Simulation summary

At the PBEsol on HSE06 geometries level, the niobium–scandium complex (NbHf–ScHf) in monoclinic hafnia (charge +1, spin 1/2, about C1 symmetry, nucleus: Sc with 7 O at 2.12 to 2.28 Å, part of the defect, 2.19 Å from the atom with the most spin) shows a net spin on the atom (in its Voronoi cell) of -0.007 electrons.